r2SCAN gives Ba₂SrPd₂ (R-3m) a magnetization M of 0.00 μB/atom. PBE gives Ti2Pd2In (P4/mbm) a magnetization M of 0.00 μB/atom. r2SCAN gives MoO(PO₄) (P4/n) a magnetization M of 0.00 μB/atom. HSE06 predicts that NaLa₁₆Cu₁₅O₁₆S₁₆ (I-42m) has a magnetization M of 0.00 μB/atom. rev-vdW-DF2 predicts that SrCd₂Br₆ (C2/m) has a magnetization M of 0.00 μB/atom. PBE predicts that CdPdTe (F-43m) has a magnetization M of 0.00 μB/atom. r2SCAN+rVV10 gives Rb₂LiAlCl₆ (Fm-3m) a magnetization M of 0.00 μB/atom. PBE gives Lu₂YON₂ (Immm) a magnetization M of 0.00 μB/atom.